Simulation summary

When orthorhombic indium tin iodide (In3SnI5) (space group P212121, orthorhombic) is calculated with HSE06 hybrid DFT, the HSE06 Fermi surface complexity factor for electrons is 2.4, the minimum eigenvalue of the electron effective mass tensor at the HSE06 level is 0.63 m₀, the largest principal electron effective mass (HSE06) is 1.53 m₀, the HSE06 minimum direct CB1–CB2 splitting near the CBM is 0.03 eV, the assured electron complexity factor (HSE06) is 1.8 and the assured electron density-of-states effective mass (HSE06) is 1.44 m₀.

We ran HSE06 hybrid DFT on orthorhombic SiSe (space group Cmc21, orthorhombic) and found that its HSE06 Fermi surface complexity factor for electrons is 2.5, its minimum eigenvalue of the electron effective mass tensor at the HSE06 level is 0.18 m₀, its largest principal electron effective mass (HSE06) is 5.42 m₀, its HSE06 minimum direct CB1–CB2 splitting near the CBM is 1.14 eV, its assured electron complexity factor (HSE06) is 2.5 and its assured electron density-of-states effective mass (HSE06) is 0.72 m₀.

When tetragonal ordered AgIn0.5Ga0.5Se2 (space group I-4, tetragonal) is calculated with HSE06 hybrid DFT, the HSE06 Fermi surface complexity factor for electrons is 0.9, the minimum eigenvalue of the electron effective mass tensor at the HSE06 level is 0.11 m₀, the largest principal electron effective mass (HSE06) is 0.12 m₀, the HSE06 minimum direct CB1–CB2 splitting near the CBM is 2.16 eV, the assured electron complexity factor (HSE06) is 0.9 and the assured electron density-of-states effective mass (HSE06) is 0.11 m₀.

We ran HSE06 hybrid DFT on orthorhombic barium yttrium zinc oxide (BaY2ZnO5) (space group Pnma, orthorhombic) and found that its HSE06 Fermi surface complexity factor for electrons is 1, its minimum eigenvalue of the electron effective mass tensor at the HSE06 level is 0.80 m₀, its largest principal electron effective mass (HSE06) is 3.83 m₀, its HSE06 minimum direct CB1–CB2 splitting near the CBM is 0.00 eV, its assured electron complexity factor (HSE06) is 1 and its assured electron density-of-states effective mass (HSE06) is 1.17 m₀.

We ran HSE06 hybrid DFT on KZnAs (space group P-6m2) and found that its HSE06 Fermi surface complexity factor for electrons is 1.1, its minimum eigenvalue of the electron effective mass tensor at the HSE06 level is 0.09 m₀, its largest principal electron effective mass (HSE06) is 0.29 m₀, its HSE06 minimum direct CB1–CB2 splitting near the CBM is 1.75 eV, its assured electron complexity factor (HSE06) is 1.12 and its assured electron density-of-states effective mass (HSE06) is 0.13 m₀.

We ran HSE06 hybrid DFT on orthorhombic perovskite LaInO3 and found that its HSE06 Fermi surface complexity factor for electrons is 1, its minimum eigenvalue of the electron effective mass tensor at the HSE06 level is 0.39 m₀, its largest principal electron effective mass (HSE06) is 0.47 m₀, its HSE06 minimum direct CB1–CB2 splitting near the CBM is 2.13 eV, its assured electron complexity factor (HSE06) is 1 and its assured electron density-of-states effective mass (HSE06) is 0.44 m₀.

When monoclinic silver cadmium chloride (AgCd3Cl8) (space group C2/m, monoclinic) is calculated with HSE06 hybrid DFT (remark: without spin-orbit coupling), the HSE06 Fermi surface complexity factor for electrons is 1, the minimum eigenvalue of the electron effective mass tensor at the HSE06 level is 1.21 m₀, the largest principal electron effective mass (HSE06) is 9.37 m₀, the assured electron complexity factor (HSE06) is 1, the assured electron density-of-states effective mass (HSE06) is 1.78 m₀ and the min[E_CB2(k) − E_CB1(k)] for k near the CBM (HSE06, up to 5 eV) is 4.15 eV.

We ran HSE06 hybrid DFT on orthorhombic MoOF3 (space group Cmcm, orthorhombic) (remark: without spin-orbit coupling) and found that its HSE06 Fermi surface complexity factor for electrons is 11.6, its minimum eigenvalue of the electron effective mass tensor at the HSE06 level is 0.21 m₀, its largest principal electron effective mass (HSE06) is 10.08 m₀, its HSE06 minimum direct CB1–CB2 splitting near the CBM is 0.31 eV, its assured electron complexity factor (HSE06) is 5.8 and its assured electron density-of-states effective mass (HSE06) is 1.56 m₀.

We ran HSE06 hybrid DFT on orthorhombic strontium gallium telluride (SrGa2Te4) (space group Cccm, orthorhombic) and found that its HSE06 Fermi surface complexity factor for electrons is 1, its minimum eigenvalue of the electron effective mass tensor at the HSE06 level is 0.23 m₀, its largest principal electron effective mass (HSE06) is 0.25 m₀, its HSE06 minimum direct CB1–CB2 splitting near the CBM is 1.35 eV, its assured electron complexity factor (HSE06) is 1 and its assured electron density-of-states effective mass (HSE06) is 0.23 m₀.

When Ba3Ge2P4 (space group P21/c) is calculated with HSE06 hybrid DFT, the HSE06 Fermi surface complexity factor for electrons is 3.6, the minimum eigenvalue of the electron effective mass tensor at the HSE06 level is 0.51 m₀, the largest principal electron effective mass (HSE06) is 2.42 m₀, the HSE06 minimum direct CB1–CB2 splitting near the CBM is 0.00 eV, the assured electron complexity factor (HSE06) is 3.5 and the assured electron density-of-states effective mass (HSE06) is 1.87 m₀.

We ran HSE06 hybrid DFT on orthorhombic silver indium tin sulfide (AgInSnS4) (space group Imma, orthorhombic) and found that its HSE06 Fermi surface complexity factor for electrons is 0.9, its minimum eigenvalue of the electron effective mass tensor at the HSE06 level is 0.18 m₀, its largest principal electron effective mass (HSE06) is 0.21 m₀, its HSE06 minimum direct CB1–CB2 splitting near the CBM is 0.20 eV, its assured electron complexity factor (HSE06) is 0.9 and its assured electron density-of-states effective mass (HSE06) is 0.19 m₀.

When BaAg2SnS4 (space group I222) is calculated with HSE06 hybrid DFT, the HSE06 Fermi surface complexity factor for electrons is 1, the minimum eigenvalue of the electron effective mass tensor at the HSE06 level is 0.22 m₀, the largest principal electron effective mass (HSE06) is 0.46 m₀, the HSE06 minimum direct CB1–CB2 splitting near the CBM is 1.58 eV, the assured electron complexity factor (HSE06) is 1 and the assured electron density-of-states effective mass (HSE06) is 0.32 m₀.

We ran HSE06 hybrid DFT on ZnGa2SnP4 (space group I-42m) and found that its HSE06 Fermi surface complexity factor for electrons is 2.2, its minimum eigenvalue of the electron effective mass tensor at the HSE06 level is 0.44 m₀, its largest principal electron effective mass (HSE06) is 0.69 m₀, its HSE06 minimum direct CB1–CB2 splitting near the CBM is 0.03 eV, its assured electron complexity factor (HSE06) is 2 and its assured electron density-of-states effective mass (HSE06) is 0.97 m₀.

When tetragonal silver aluminum tin selenide (AgAlSnSe4) (space group I-4, tetragonal) is calculated with HSE06 hybrid DFT, the HSE06 Fermi surface complexity factor for electrons is 1, the minimum eigenvalue of the electron effective mass tensor at the HSE06 level is 0.19 m₀, the largest principal electron effective mass (HSE06) is 0.34 m₀, the HSE06 minimum direct CB1–CB2 splitting near the CBM is 1.69 eV, the assured electron complexity factor (HSE06) is 1 and the assured electron density-of-states effective mass (HSE06) is 0.22 m₀.

We ran HSE06 hybrid DFT on tetragonal ordered In0.5Al0.5Te (space group I4/mcm, tetragonal) and found that its HSE06 Fermi surface complexity factor for electrons is 1, its minimum eigenvalue of the electron effective mass tensor at the HSE06 level is 0.39 m₀, its largest principal electron effective mass (HSE06) is 0.45 m₀, its HSE06 minimum direct CB1–CB2 splitting near the CBM is 1.9 eV, its assured electron complexity factor (HSE06) is 1 and its assured electron density-of-states effective mass (HSE06) is 0.41 m₀.

When spinel CdIn2O4 is calculated with HSE06 hybrid DFT, the HSE06 Fermi surface complexity factor for electrons is 1, the minimum eigenvalue of the electron effective mass tensor at the HSE06 level is 0.23 m₀, the largest principal electron effective mass (HSE06) is 0.23 m₀, the assured electron complexity factor (HSE06) is 1, the assured electron density-of-states effective mass (HSE06) is 0.23 m₀ and the min[E_CB2(k) − E_CB1(k)] for k near the CBM (HSE06, up to 5 eV) is 4.25 eV.

We ran HSE06 hybrid DFT on chalcopyrite AgInTe2 and found that its HSE06 Fermi surface complexity factor for electrons is 0.9, its minimum eigenvalue of the electron effective mass tensor at the HSE06 level is 0.08 m₀, its largest principal electron effective mass (HSE06) is 0.09 m₀, its HSE06 minimum direct CB1–CB2 splitting near the CBM is 1.64 eV, its assured electron complexity factor (HSE06) is 0.9 and its assured electron density-of-states effective mass (HSE06) is 0.08 m₀.

We ran HSE06 hybrid DFT on Ge2As2Se5 (space group P-3m1) and found that its HSE06 Fermi surface complexity factor for electrons is 2.8, its minimum eigenvalue of the electron effective mass tensor at the HSE06 level is 0.19 m₀, its largest principal electron effective mass (HSE06) is 0.71 m₀, its HSE06 minimum direct CB1–CB2 splitting near the CBM is 0.28 eV, its assured electron complexity factor (HSE06) is 2.8 and its assured electron density-of-states effective mass (HSE06) is 0.50 m₀.

We ran HSE06 hybrid DFT on BaY2MgO5 (space group Immm) and found that its HSE06 Fermi surface complexity factor for electrons is 1, its minimum eigenvalue of the electron effective mass tensor at the HSE06 level is 0.53 m₀, its largest principal electron effective mass (HSE06) is 0.96 m₀, its HSE06 minimum direct CB1–CB2 splitting near the CBM is 2.25 eV, its assured electron complexity factor (HSE06) is 1 and its assured electron density-of-states effective mass (HSE06) is 0.74 m₀.

We ran HSE06 hybrid DFT on chalcopyrite MgSiAs2 and found that its HSE06 Fermi surface complexity factor for electrons is 1, its minimum eigenvalue of the electron effective mass tensor at the HSE06 level is 0.33 m₀, its largest principal electron effective mass (HSE06) is 0.39 m₀, its HSE06 minimum direct CB1–CB2 splitting near the CBM is 0.73 eV, its assured electron complexity factor (HSE06) is 1 and its assured electron density-of-states effective mass (HSE06) is 0.34 m₀.

When chalcopyrite AgInS2 is calculated with HSE06 hybrid DFT, the HSE06 Fermi surface complexity factor for electrons is 0.9, the minimum eigenvalue of the electron effective mass tensor at the HSE06 level is 0.17 m₀, the largest principal electron effective mass (HSE06) is 0.18 m₀, the HSE06 minimum direct CB1–CB2 splitting near the CBM is 2.25 eV, the assured electron complexity factor (HSE06) is 0.9 and the assured electron density-of-states effective mass (HSE06) is 0.17 m₀.

When tetragonal silver zinc tin sulfide (Ag2ZnSnS4) (space group I-4, tetragonal) is calculated with HSE06 hybrid DFT, the HSE06 Fermi surface complexity factor for electrons is 0.9, the minimum eigenvalue of the electron effective mass tensor at the HSE06 level is 0.19 m₀, the largest principal electron effective mass (HSE06) is 0.20 m₀, the HSE06 minimum direct CB1–CB2 splitting near the CBM is 1.96 eV, the assured electron complexity factor (HSE06) is 0.9 and the assured electron density-of-states effective mass (HSE06) is 0.19 m₀.

When CuGa2AsSe2 (space group I-4m2) is calculated with HSE06 hybrid DFT, the HSE06 Fermi surface complexity factor for electrons is 0.9, the minimum eigenvalue of the electron effective mass tensor at the HSE06 level is 0.10 m₀, the largest principal electron effective mass (HSE06) is 0.10 m₀, the HSE06 minimum direct CB1–CB2 splitting near the CBM is 1.52 eV, the assured electron complexity factor (HSE06) is 0.9 and the assured electron density-of-states effective mass (HSE06) is 0.09 m₀.

We ran HSE06 hybrid DFT on hexagonal Zn2GaO2N (space group P63mc, hexagonal) and found that its HSE06 Fermi surface complexity factor for electrons is 1, its minimum eigenvalue of the electron effective mass tensor at the HSE06 level is 0.22 m₀, its largest principal electron effective mass (HSE06) is 0.25 m₀, its HSE06 minimum direct CB1–CB2 splitting near the CBM is 1.19 eV, its assured electron complexity factor (HSE06) is 1 and its assured electron density-of-states effective mass (HSE06) is 0.23 m₀.

We ran HSE06 hybrid DFT on monoclinic barium yttrium gallium oxide (Ba6Y2Ga4O15) (space group P2/c, monoclinic) and found that its HSE06 Fermi surface complexity factor for electrons is 1, its minimum eigenvalue of the electron effective mass tensor at the HSE06 level is 0.39 m₀, its largest principal electron effective mass (HSE06) is 0.54 m₀, its HSE06 minimum direct CB1–CB2 splitting near the CBM is 0.24 eV, its assured electron complexity factor (HSE06) is 1 and its assured electron density-of-states effective mass (HSE06) is 0.45 m₀.

When tetragonal silver zinc indium sulfide (AgZn2InS4) (space group I-4, tetragonal) is calculated with HSE06 hybrid DFT, the HSE06 Fermi surface complexity factor for electrons is 0.9, the minimum eigenvalue of the electron effective mass tensor at the HSE06 level is 0.19 m₀, the largest principal electron effective mass (HSE06) is 0.20 m₀, the HSE06 minimum direct CB1–CB2 splitting near the CBM is 1.79 eV, the assured electron complexity factor (HSE06) is 0.9 and the assured electron density-of-states effective mass (HSE06) is 0.19 m₀.

We ran HSE06 hybrid DFT on half-Heusler TiNiSn and found that its HSE06 Fermi surface complexity factor for electrons is 4.1, its minimum eigenvalue of the electron effective mass tensor at the HSE06 level is 0.60 m₀, its largest principal electron effective mass (HSE06) is 0.60 m₀, its HSE06 minimum direct CB1–CB2 splitting near the CBM is 0.98 eV, its assured electron complexity factor (HSE06) is 4.1 and its assured electron density-of-states effective mass (HSE06) is 1.53 m₀.

We ran HSE06 hybrid DFT on Ag2BeSiS4 (space group I-4) and found that its HSE06 Fermi surface complexity factor for electrons is 1, its minimum eigenvalue of the electron effective mass tensor at the HSE06 level is 0.29 m₀, its largest principal electron effective mass (HSE06) is 0.30 m₀, its HSE06 minimum direct CB1–CB2 splitting near the CBM is 0.04 eV, its assured electron complexity factor (HSE06) is 1 and its assured electron density-of-states effective mass (HSE06) is 0.29 m₀.

We ran HSE06 hybrid DFT on trigonal K2SnAs2S6 (space group P-3, trigonal) and found that its HSE06 Fermi surface complexity factor for electrons is 1.1, its minimum eigenvalue of the electron effective mass tensor at the HSE06 level is 0.37 m₀, its largest principal electron effective mass (HSE06) is 1.03 m₀, its HSE06 minimum direct CB1–CB2 splitting near the CBM is 1.56 eV, its assured electron complexity factor (HSE06) is 1.1 and its assured electron density-of-states effective mass (HSE06) is 0.50 m₀.

When Ag2BeSnSe4 (space group I-42m) is calculated with HSE06 hybrid DFT, the HSE06 Fermi surface complexity factor for electrons is 1, the minimum eigenvalue of the electron effective mass tensor at the HSE06 level is 0.12 m₀, the largest principal electron effective mass (HSE06) is 0.25 m₀, the HSE06 minimum direct CB1–CB2 splitting near the CBM is 1.73 eV, the assured electron complexity factor (HSE06) is 1 and the assured electron density-of-states effective mass (HSE06) is 0.14 m₀.

We ran HSE06 hybrid DFT on rhombohedral InGeSe (space group R-3m, rhombohedral) and found that its HSE06 Fermi surface complexity factor for electrons is 0.9, its minimum eigenvalue of the electron effective mass tensor at the HSE06 level is 0.08 m₀, its largest principal electron effective mass (HSE06) is 0.10 m₀, its HSE06 minimum direct CB1–CB2 splitting near the CBM is 0.86 eV, its assured electron complexity factor (HSE06) is 0.9 and its assured electron density-of-states effective mass (HSE06) is 0.08 m₀.

When orthorhombic SbF3 (space group Ama2, orthorhombic) is calculated with HSE06 hybrid DFT, the HSE06 Fermi surface complexity factor for electrons is 5.1, the minimum eigenvalue of the electron effective mass tensor at the HSE06 level is 0.969 m₀, the largest principal electron effective mass (HSE06) is 3.31 m₀, the HSE06 minimum direct CB1–CB2 splitting near the CBM is 0.23 eV, the assured electron complexity factor (HSE06) is 2.4 and the assured electron density-of-states effective mass (HSE06) is 2.44 m₀.